stannite Cu2HgSnSe4 in I-42m, neutral Se-on-Sn antisite defect, 32-atom cell, from the pure elements by PET-MAD-S 1.6 (machine-learned potential) => formation energy 2.27 eV
wurtzite beryllia in P63mc, Li at the Be position, under +2.4% of biaxial strain in the (0001) plane, 12.5% Li by revPBE+D3(BJ) => net spin moment of the cell 1 μB, largest spin moment on one atom 0.245 μB